Simulation summary

1. tetragonal Sr₂Sc₂Bi₂S (space group I4/mmm): DFT-r2SCAN near-Fermi-level density of states (DOS, window half-width ≈ 0.4 eV) 0.937 states/eV per atom
2. orthorhombic ZnSbI (space group Cmcm): r²SCAN+D3(BJ) ΔE_f -0.48 eV/atom
3. monoclinic AuAg₄CuSn₄ (space group Pm): TPSS near-Fermi-level density of states (DOS, window half-width ≈ 0.4 eV) 0.332 states/eV per atom
4. monoclinic In₃NPAs (space group Cm), neutral native arsenic interstitial, periodic cell with 36 atoms: DFT-PBEsol (remark: doubtful: the moment doesn't fit the electron count, so bands are partly filled on this k-mesh) net μ_spin per cell 0.889 μ_B, largest atomic spin magnetic moment 0.117 μ_B
5. Hf4Ta4GaSi3 (space group P2): DFT-r2SCAN crystal density 12.70 g/cm3, nearest-neighbor distance averaged over all atoms 2.655 Å, cell length a 5.147 Å, unit-cell edge length b 6.349 Å, c-axis length 6.367 Å, β (conventional cell) 90.11 deg
6. FeIr5In4 (space group P4/mmm), (101) surface, 11.9 Å film: DFT-HSE06 magnetic moment per atom 0.50 μ_B/atom
7. triclinic InGa₄BP₆ (space group P1), lead substituting for gallium (site 1 of 4), substitution level 1/8: DFT-r2SCAN cell length a 3.935 Å, unit-cell edge length b 6.590 Å, c-axis length 10.20 Å, average of the 4 shortest interatomic distances from the doping site 2.671 Å, change in average atomic volume 4.578 %
8. hexagonal ScRuGa (space group P-62m), neutral ruthenium-on-gallium antisite (next to 3 Ru and 6 Sc), 27-atom simulation cell, with respect to the elemental phases: DFT-PBEsol energy of formation 1.61 eV
9. Sc2CrSbO8 (space group Cmmm), neutral Li interstitial, 24-atom cell: r²SCAN+rVV10 theoretical largest eigenvalue gap in the neighborhood of the Fermi level 0.735 eV, theoretical ε(lowest unoccupied) − ε(highest occupied) 0.000 eV
10. rhombohedral Pt₂NiSi₄ (space group R-3m): r²SCAN+rVV10 near-Fermi-level density of states (DOS, window half-width ≈ 0.2 eV) 0.319 states/eV per atom
11. BaCaZn2Sn2 (space group Imm2): DFT-PBEsol mean Ca–neighbor distance (12 nearest neighbors) 3.471 Å
12. tetragonal double perovskite Sr₂ZnWO₆: HISS theoretical largest eigenvalue gap in the neighborhood of the Fermi level 5.463 eV, theoretical ε(lowest unoccupied) − ε(highest occupied) 5.463 eV
13. orthorhombic Cs₂SnBrI₃ (space group Immm): DFT-PBEsol conduction-band effective mass 0.14 m0
14. orthorhombic In₃Al₂N₂P₃ (space group Imm2), (0 1 0)-oriented surface, 3.8 Å thick: DFT-PBEsol theoretical minimum direct band gap 0.504 eV
15. InSb2Se (space group P-1), (100) surface, 8.0 Å film: TASK electron affinity 4.21 eV
16. Ni3Cu (space group P4/mmm), (110) surface, 3.5 Å film: r²SCAN+rVV10 near-Fermi-level density of states (DOS, window half-width ≈ 0.2 eV) 1.179 states/eV per atom, spin polarization around the Fermi energy -70.50 %, largest atomic spin magnetic moment 0.862 μ_B
17. Ti3PtSe6 (space group R-3), neutral Pt-on-Ti antisite (site 2 of 2), 30-atom cell, from the pure elements: DFT-PBEsol energy of formation 3.25 eV
18. trigonal GaAl₂P₃ (space group P31m), (10-10)-oriented surface, 11.6 Å thick: DFT-HSE06 electron affinity 3.71 eV
19. RuB2 (space group Pmmn): TM near-Fermi-level density of states (DOS, window half-width ≈ 0.4 eV) 0.245 states/eV per atom
20. orthorhombic LaYPd₂In₄ (space group Amm2): DFT-PBEsol ΔE_f -0.70 eV/atom
21. monoclinic Y₃Pt₈Cu (space group Cm), neutral copper-on-platinum antisite (site 1 of 4), periodic cell with 36 atoms: DFT-PBEsol near-Fermi-level density of states (DOS, window half-width ≈ 0.4 eV) 0.564 states/eV per atom
22. Cs4AuBr3 (space group Cmmm), Se substituting for Br (site 1 of 2), 1 in 12: r²SCAN+D3(BJ)-ATM net μ_spin per cell 1 μ_B, largest atomic spin magnetic moment 0.852 μ_B
23. orthorhombic Cs₂Sb (space group Pnma), (1 1 0)-oriented surface, 8.8 Å thick: DFT-r2SCAN nearest-neighbor distance averaged over all atoms 3.449 Å, extent of the slab's atomic coordinates along the surface normal 11.13 Å, minimum interatomic distance 2.878 Å
24. rhombohedral In₅P₄As (space group R-3m), (11-20)-oriented surface, 3.9 Å thick: DFT-PBEsol γ_surf 0.59 J/m^2
25. rhombohedral Ge₄P₅N₃ (space group R3): WC (remark: doubtful: it includes the strain energy of another functional's geometry) ΔE_f 0.19 eV/atom
26. hexagonal PbS (space group P6₃/mmc), bismuth substituting for lead, substitution level 1/18: DFT-PBEsol energy of substitution 0.76 eV
27. YScMn2CSi2 (space group Cm), (010) surface, 9.2 Å film: DFT-HSE06 near-Fermi-level density of states (DOS, window half-width ≈ 0.2 eV) 0.407 states/eV per atom, spin polarization around the Fermi energy 24.13 %, largest atomic spin magnetic moment 3.289 μ_B
28. Ge6Si5C (space group Pmm2), Al substituting for Si (site 2 of 5), 1 in 20: GFN1-xTB (tight binding) near-Fermi-level density of states (DOS, window half-width ≈ 0.4 eV) 0.139 states/eV per atom
29. rhombohedral In₅Ga₃NAs₇ (space group R3): PET-OMat-S (machine-learned potential) transverse sound velocity v_t of the polycrystalline aggregate 2.005 km s⁻¹, θ_D^el 233.2 K
30. cubic IrSn₂ (space group Fm-3m), lithium substituting for tin, substitution level 1/16: TPSS (remark: doubtful: it includes the strain energy of another functional's geometry) energy of substitution 0.27 eV
31. tetragonal V₄N₃ (space group I4/mmm), (1 0 0)-oriented surface, 6.1 Å thick: HISS near-Fermi-level density of states (DOS, window half-width ≈ 0.2 eV) 0.453 states/eV per atom
32. tetragonal LaAu₆Si₂ (space group P4/mmm), germanium substituting for silicon, substitution level 1/8: r²SCAN+rVV10 energy of substitution 0.24 eV